crystal  space group  case  method  remark  result
triclinic AlGaP2Te4Se4  P1  -  HSE  -  mean bond length at the Ga site for 4-fold coordination 2.540 Å
Hf2ZrPd4Si4  Immm  -  GGA-PBEsol  -  K0 183 GPa
monoclinic GeSi4C4Sn  Cm  neutral carbon-on-silicon antisite (CSi) (4-fold site), 30 atoms per supercell  rev-vdW-DF2  doubtful: the cells may differ in a second way, such as a distortion that only some of them made, so their differences needn't come from the stated change  density of states within about 0.4 eV of the Fermi energy 0.103 states/eV per atom
open-framework Si (Si24)  -  substitutional cobalt (CoSi) (site 1 of 3), site fraction 1/60  r²SCAN  -  total spin moment per cell 1 Bohr magnetons; maximum local spin moment 0.988 Bohr magnetons
LaIrH6  R-3m  Hf substituting for La, 1 in 4  PBEsol+SOC  doubtful  total spin moment per cell 0.485 Bohr magnetons; maximum local spin moment 0.217 Bohr magnetons; maximum on-site orbital magnetic moment (absolute value) 0.034 Bohr magnetons
tetragonal ordered MgZr0.5Ti0.5  P4mm  -  PET-OMAD-S (machine-learned potential)  -  average volume per atom 20.7 Å^3/atom
TaNbSn  I4mm  (100) surface, 3.5 Å film  SevenNet-l3i5 (machine-learned potential)  -  surface energy γ 1.55 J/m^2
tetragonal ZrHf2Ta2Co  I-4m2  -  GGA-PBEsol  -  total magnetic moment per atom 0.00 Bohr magnetons per atom
orthorhombic GeAl2O4  Ama2  neutral missing germanium atom (VGe), 42-atom supercell, referenced to the pure elements  SevenNet-0 (machine-learned potential)  -  defect formation enthalpy ΔHf 2.55 eV
EuCd2Sb2  P-3m1  (0001) surface, 14.9 Å film  PBEsol+SOC  doubtful  density of states within about 0.2 eV of the Fermi energy 0.844 states/eV per atom
tetragonal YZn2Ga2  I4/mmm  -  GGA-PBEsol  -  K0 88 GPa
Ta3W4Cr  P4/mmm  (110) surface, 8.9 Å film  GGA-PBEsol  -  theoretical energy gap 0.00 eV
hexagonal La3IrNi2Zn3  P-62m  -  GGA-PBEsol  -  theoretical energy gap 0.00 eV
Ga6PSb5  P3m1  neutral Sb vacancy (site 2 of 5), 36-atom cell  HSE  -  theoretical E_LUMO − E_HOMO 0.000 eV
hexagonal CoAl3  P6_3/mmc  (0001)-oriented surface, film thickness 3.7 Å  LDA  doubtful: it includes the strain energy of another functional's geometry  surface energy γ 1.91 J/m^2
tetragonal IrCo4  I4/m  (1 1 0)-oriented surface, film thickness 7.9 Å  PBEsol+SOC  -  electron work function 4.36 eV